Computed values

[r²SCAN] intermetallic Mo2Pd3, film, in (001) orientation,, slab thickness ca. 10 Å, Miller indices {100} in the underlying cubic lattice, Pt substitution at the outermost Pd positions: density of states N(E) averaged over approximately EF ± 0.2 eV = 0.912 states/eV per atom
[r²SCAN] Cd5S2Se2Te (space group P1), neutral Cd vacancy (next to 3 S and 1 Se), 30-atom cell: mean radial displacement of the defect's first coordination shell (positive outward) = -0.048 Å, largest displacement of a host atom = 0.188 Å
[r²SCAN] intermetallic Au5Cu (space group #65), (010) slab, thickness t = 12.2 Å (remark: doubtful): density of states N(E) averaged over approximately EF ± 0.2 eV = 0.241 states/eV per atom
[PET-OMAD-S (machine-learned potential)] HfZrTi2As2 (hafnium zirconium titanium arsenide) (space group #107): elastic stiffness coefficient c44 = 59.17 GPa, Poisson's ratio (Hill) = 0.303, aggregate compressional wave velocity VP = 4.989 km/s, transverse sound velocity vt of the polycrystalline aggregate = 2.654 km/s, θD from elastic constants = 343.2 K
[PET-MAD-S 1.6 (machine-learned potential)] RaI4 (space group P-1): lowest optical phonon frequency at Γ (imaginary shown as negative) = 24.68 cm⁻¹
[B1WC] In4Ga2P3Sb3 (space group #1), Al atom occupying an In lattice site (Al_{In}) (site 2 of 2), 1 out of 8: calculated widest DOS gap near the Fermi level EF = 0.933 eV, calculated occupied-unoccupied gap = 0.933 eV
[PBEsol] TiVC2 (titanium vanadium carbide), film, in (11-20) orientation,, approximately 7 Å thick, indexed in the ordered unit cell, with Ta on the outermost V sites: work function = 3.85 eV
[HSE06] BaPdP (barium palladium phosphide) (space group #198), neutral P vacancy (V_{P}), 24-atom simulation cell, with respect to the elemental phases (remark: doubtful: it includes the strain energy of another functional's geometry): ΔEf = 2.47 eV
[r2SCAN+SOC] intermetallic Pt7Ag6 (space group #166), neutral Ag vacancy (V_{Ag}) (16-fold site), simulation box of 52 atoms: density of states N(E) averaged over approximately EF ± 0.4 eV = 0.514 states/eV per atom
[PET-OMAD-S (machine-learned potential)] WRu3Si2 (tungsten ruthenium silicide) (space group #123), neutral N at an interstitial site (N_{i}), 24-atom simulation cell, with respect to the elemental phases: ΔEf = -0.74 eV
[HSE06] Zn3WN4 (zinc tungsten nitride) (space group #31), Bi atom occupying a Zn lattice site (Bi_{Zn}) (site 2 of 2), 1 out of 12: lattice parameter a = 6.577 Å, cell parameter along the b axis = 5.767 Å, c lattice constant = 5.390 Å, average nearest-neighbor distance at the 4-coordinate dopant site = 2.391 Å, change in average atomic volume = 3.932 %
[BEEF-vdW] intermetallic Ca2PtPd (space group #225): calculated VBM–CBM gap = 0.00 eV
[rVV10] UAuSb2 (uranium gold antimonide) (space group #129): density of states N(E) averaged over approximately EF ± 0.4 eV = 1.357 states/eV per atom, maximum atom-resolved spin moment = 2.166 μ_B
[EAM (force field)] TiNi2Cu (space group P4/mmm), (110) surface, 10.7 Å film: surface energy σ = 1.61 J/m^2
[PBEsol] Eu2PBr (space group #166), (10-10) slab, thickness t = 4.9 Å: density of states N(E) averaged over approximately EF ± 0.2 eV = 1.523 states/eV per atom, spin polarization near the Fermi level = 99.26 %, maximum atom-resolved spin moment = 6.872 μ_B
[PBEsol] La3Y2GaSe4 (space group Cm): crystallographic density Dx = 6.228 g/cc, average distance from each atom to its closest neighbor = 2.916 Å, lattice parameter a = 13.28 Å, cell parameter along the b axis = 5.927 Å, c lattice constant = 9.383 Å, conventional unit-cell parameter β = 134.9 degrees
[PBEsol] SrNiF6 (space group R-3m), (11-20) surface, 10.7 Å film: VBM depth below vacuum = 8.63 eV
[r²SCAN] cubic CaSiO3 perovskite, Ru atom occupying a Si lattice site (Ru_{Si}), 1 out of 7 (remark: doubtful: the run may have ended in a false, metastable or unconverged electronic or spin state): calculated occupied-unoccupied gap = 0.000 eV
[PBEsol] Hf2Zr2CoRuSi4 (space group #8): density of states N(E) averaged over approximately EF ± 0.4 eV = 0.568 states/eV per atom, E_mix (ref. HfZrCoSi2 and HfZrRuSi2, both C2/m) = 9.485 meV per atom
[PBEsol] SrScAgSeTe2 (space group #63): transverse sound velocity vt of the polycrystalline aggregate = 2.087 km/s, θD from elastic constants = 233.1 K
[PBEsol] Ni6Sb (space group P4/mmm): density of states N(E) averaged over approximately EF ± 0.4 eV = 1.358 states/eV per atom, spin polarization near the Fermi level = -30.82 %, maximum atom-resolved spin moment = 0.561 μ_B
[PBEsol] intermetallic SrAu4In (space group #216): 589 nm reflectivity = 65.69 %, 589 nm refractive index = 1.901, imaginary refractive index (589 nm) = 3.708, imaginary refractive index (193 nm) = 1.496
[SG4] intermetallic Nb3Au2 (space group #139), Ga atom occupying an Au lattice site (Ga_{Au}), 1 out of 10: density of states N(E) averaged over approximately EF ± 0.4 eV = 0.602 states/eV per atom
[r²SCAN] intermetallic NiCu (space group #141), (001) slab, thickness t = 15.7 Å (remark: doubtful): work function = 4.81 eV
[r2SCAN+D3(BJ)] ZrF4 (zirconium fluoride) (space group #68), freestanding sheet, 2 monolayers: electron affinity (EA) = 4.05 eV
[PBEsol] ordered Ta0.25Nb0.75Cr2 (space group #115): E_form = -0.06 eV/atom
[r2SCAN+rVV10] TaNbSnTe6 (space group Cm): density of states N(E) averaged over approximately EF ± 0.4 eV = 0.485 states/eV per atom, GH = 18.62 GPa, VRH Young's modulus = 46.64 GPa, E_mix (ref. Ta2SnTe6 and Nb2SnTe6, both C2/m) = -0.572 meV per atom, Poisson's ratio (Hill) = 0.253
[PBEsol] Cu3AlS4 (copper aluminum sulfide) (space group #121), P atom occupying a S lattice site (P_{S}), 1 out of 16: density of states N(E) averaged over approximately EF ± 0.4 eV = 0.576 states/eV per atom
[r2SCAN+D3(BJ)-ATM] Ta3Nb5P8 (space group P1), neutral Nb vacancy (site 1 of 3), 32-atom cell, from the pure elements (remark: doubtful: it includes the strain energy of another functional's geometry): ΔEf = 4.98 eV
[rev-vdW-DF2] MoSi2-type Au2Al, Fe atom occupying an Al lattice site (Fe_{Al}), 1 out of 9 (remark: doubtful: it includes the strain energy of another functional's geometry): substitutional energy = 1.29 eV
[r2SCAN+D3(BJ)] Cu2ZnSnO4 (copper zinc tin oxide) (space group #25), Mg atom occupying a Cu lattice site (Mg_{Cu}) (site 1 of 2), 1 out of 8: spin polarization near the Fermi level = 6.64 %, total spin magnetic moment of the cell = 2.781 μ_B, maximum atom-resolved spin moment = 0.629 μ_B
[r²SCAN] Cu3InSe4 (space group I-42m), (100) surface, 8.4 Å film: calculated VBM–CBM gap = 0.00 eV